r2SCAN run on Zr2CoP [P21/m], (10-1) surface plane finished: surface energy γ = 1.56 J m-2